First-principles data

Σ51 (551)[1-10] symmetric tilt grain boundary in fcc Cu, pulled perpendicular to the grain boundary at 0 K, cross-sectional lattice fixed, 48 sites, minimum width 2.5 Å, boundaries spaced 12 Å, plane waves to 450 eV, strain counted from the clean bicrystal / r2SCAN / maximally elongated Cu–Cu bond length, 0% strain 2.49 Å / centre-to-nearest-nucleus radius of the biggest void at 0% elongation 2.0 Å